crystal; space group; method; result
AgBrCl; C2/m; r²SCAN+rVV10; "D_calc 5.00 g/cc; energy relative to competing phases 34 meV atom⁻¹; cohesive energy 2.41 eV atom⁻¹"
monoclinic Mg(SO3F)2·4H2O; C2/m; r²SCAN+rVV10; "D_calc 2.21 g/cc; energy relative to competing phases 54 meV atom⁻¹; cohesive energy 3.98 eV atom⁻¹"
Cs2NaEuBr6; Fm-3m; r²SCAN+rVV10; "D_calc 4.23 g/cc; energy relative to competing phases -2 meV atom⁻¹; cohesive energy 3.36 eV atom⁻¹"
MoNCl; Pmmn; r²SCAN+D4; "D_calc 4.86 g/cc; energy relative to competing phases 125 meV atom⁻¹; density of states at the Fermi level 0.22 per eV per atom"
orthorhombic YPd2Si; Pnma; r2SCAN; "D_calc 7.81 g/cc; cohesive energy 5.25 eV atom⁻¹; density of states at the Fermi level 0.355 per eV per atom"
cubic TiTcCo2; Fm-3m; PBE; "D_calc 8.29 g/cc; energy relative to competing phases 164 meV atom⁻¹; cohesive energy 5.67 eV atom⁻¹; density of states at the Fermi level 0.60 per eV per atom"
O2N2H4S; Fdd2; PBE; "D_calc 1.38 g/cc; energy relative to competing phases 158 meV atom⁻¹; cohesive energy 3.76 eV atom⁻¹"
hexagonal LiPt2; P63/mmc; r2SCAN; "D_calc 13.18 g/cc; cohesive energy 4.72 eV atom⁻¹; density of states at the Fermi level 0.71 per eV per atom"
ScUO4; P21/c; r2SCAN; "D_calc 7.04 g/cc; energy relative to competing phases -9 meV atom⁻¹; cohesive energy 7.15 eV atom⁻¹"
monoclinic HfZr2O6; C2/c; r2SCAN; "D_calc 7.51 g/cc; energy relative to competing phases 34 meV atom⁻¹; cohesive energy 7.59 eV atom⁻¹"
hexagonal ZrTi2Sb3; P63/mmc; r2SCAN; "D_calc 6.60 g/cc; energy relative to competing phases 6 meV atom⁻¹; cohesive energy 4.43 eV atom⁻¹; density of states at the Fermi level 0.77 per eV per atom"
Tl2MgZnF6; P4/mmm; r2SCAN; "D_calc 7.38 g/cc; energy relative to competing phases 1 meV atom⁻¹; cohesive energy 3.97 eV atom⁻¹"